At the r2SCAN+rVV10 level, SrTe3 (P4/mmm) shows a theoretical band gap of 0.00 eV.
At the r2SCAN+rVV10 level, RbGdTe2 (R-3m) shows a theoretical band gap of 1.64 eV.
According to HSE, NiSc6Br10 (P-1) has a theoretical band gap of 1.12 eV.
According to HSE, Sr6FeIr2O12 (C2/m) has a theoretical band gap of 0.00 eV.
According to HSE, MgGaAlSe4 (I-4) has a theoretical band gap of 3.27 eV.
At the HSE level, RuRhGaSn (F-43m) shows a theoretical band gap of 0.00 eV.
According to r²SCAN, NiPd3As2 (Ibam) has a theoretical band gap of 0.00 eV.
According to r2SCAN+rVV10, C4H6N4O3S2 (P-1) has a theoretical band gap of 3.53 eV.
According to r²SCAN, BaMg2Au4Al (R-3m) has a theoretical band gap of 0.00 eV.
According to r²SCAN, La2MnNi3Ge4 (P-4m2) has a theoretical band gap of 0.00 eV.
According to HSE, C20H22Cl2N2O6PdS2 (P-1) has a theoretical band gap of 2.55 eV.
At the HSE level, CsMgNpTe3 (Cmcm) shows a theoretical band gap of 1.77 eV.